{"compound": "SeSn2Te", "system": "two-dimensional crystal, ε_biax = +2% in plane", "method": "DFT-PBEsol", "electron effective mass m* [mₑ]": 0.11}
{"compound": "Ba3O6W", "space_group": "Fm-3m", "system": "5 GPa", "method": "DFT-r2SCAN", "electron effective mass m* [mₑ]": 0.68}
{"compound": "BaBiO6Sb", "space_group": "P312", "system": "fixed BaBiAsO6 cell", "method": "DFT-HSE06", "electron effective mass m* [mₑ]": 0.50}
{"compound": "CCl6OTl4", "space_group": "R3m", "method": "r2SCAN+rVV10", "remark": "doubtful", "electron effective mass m* [mₑ]": 1.01}